First-principles data

In experiments on ZrI3 (hexagonal, P63/mcm), the density is 5.18 g/cm³.
Q: What does r²SCAN+D4 give for ZrI3 [Cmcm, no. 63]?
A: The density ρ is 5.04 g/cc and the energy relative to competing phases is 35 meV per atom.